Calculated properties

formula & symmetry & case & functional & remark & result \\
\hline
tetragonal AsCoO3 & P4mm, #99 & external pressure of 6 GPa & DFT (PBEsol) & - & density of states within about 0.2 eV of the Fermi energy 0.429 states/eV per atom \\
trigonal SnSi3 & P3m1, #156 & same cell size and shape as GeSi3 & DFT (PBEsol) & - & density of states within about 0.2 eV of the Fermi energy 0.113 states/eV per atom \\
monoclinic Ni3Ag3Sn2 & Pm, #6 & +3.6% (001) biaxial strain, out-of-plane dimension fixed & WC & - & density of states within about 0.2 eV of the Fermi energy 0.512 states/eV per atom; strain energy 31.07 meV atom⁻¹; direction-averaged in-plane stress σip (positive for tension) 7.870 GPa \\
Nb2Ru4CuAl3 & Amm2 & +1.6% biaxial strain in the (010) plane & DFT-LDA & - & density of states within about 0.2 eV of the Fermi energy 0.502 states/eV per atom; strain energy 7.216 meV atom⁻¹; direction-averaged in-plane stress σip (positive for tension) 4.999 GPa \\
TiSe2 & - & two-dimensional crystal & revPBE & - & density of states within about 0.2 eV of the Fermi energy 0.301 states/eV per atom \\
RhCo & P-6m2 & -2.4% biaxial strain in the (10-10) plane & DFT (PBEsol) & - & density of states within about 0.2 eV of the Fermi energy 1.341 states/eV per atom; mean Fermi velocity ⟨vF⟩ 3.125 10⁵ m/s; spin polarization around the Fermi energy 10.40 %; maximum local spin moment 1.772 μB; strain energy 21.46 meV atom⁻¹; direction-averaged in-plane stress σip (positive for tension) -11.72 GPa \\
hexagonal ZrMoS4 & P-6m2, #187 & - & PW91 & doubtful & density of states within about 0.2 eV of the Fermi energy 0.165 states/eV per atom \\
orthorhombic FeGeSi & Ima2, #46 & shear strain of +3.6% between the [001] and [100] directions & DFT (PBEsol) & - & density of states within about 0.2 eV of the Fermi energy 0.415 states/eV per atom; spin polarization around the Fermi energy -23.80 %; maximum local spin moment 1.262 μB \\
MoAg & Cmmm & -2.4% uniaxial strain along [100] & DFT (PBE) & - & density of states within about 0.2 eV of the Fermi energy 0.693 states/eV per atom; mean Fermi velocity ⟨vF⟩ 5.652 10⁵ m/s; strain energy 1.168 meV atom⁻¹; σ_uniaxial (tensile > 0) -1.012 GPa \\
LaSi2 & P6/mmm & on the lattice of LaGa2 & PW91 & - & density of states within about 0.2 eV of the Fermi energy 0.748 states/eV per atom; mean Fermi velocity ⟨vF⟩ 5.542 10⁵ m/s \\
Ta2TiVC4 & C2/m & - & DFT (PBE) & - & density of states within about 0.2 eV of the Fermi energy 0.425 states/eV per atom \\
tetragonal SrZrPd4Ga4 & P4mm, #99 & -4.5% (001) biaxial strain & DFT (PBEsol) & - & density of states within about 0.2 eV of the Fermi energy 0.672 states/eV per atom \\
hexagonal LiPt2Sn & P63/mmc, #194 & +0.75% (0001) biaxial strain & DFT (PBE) & doubtful & density of states within about 0.2 eV of the Fermi energy 0.404 states/eV per atom \\
orthorhombic NbW & Cmmm, #65 & external pressure of 12 GPa & optB88-vdW & doubtful: the k-mesh, or the interpolation on it, may be too coarse & density of states within about 0.2 eV of the Fermi energy 0.569 states/eV per atom \\
WSnS2Te2 & P-6m2 & at 6 GPa & DFT (PBE) & - & density of states within about 0.2 eV of the Fermi energy 0.371 states/eV per atom \\
tetragonal Ru2Ge3 & I4/mmm, #139 & - & DFT (PBE) & - & density of states within about 0.2 eV of the Fermi energy 0.667 states/eV per atom; spin polarization around the Fermi energy 12.63 %; maximum local spin moment 0.490 μB; direction-averaged Drude plasma frequency 4.357 eV; ωp (basal plane) 4.688 eV; unscreened plasma frequency along c 3.606 eV \\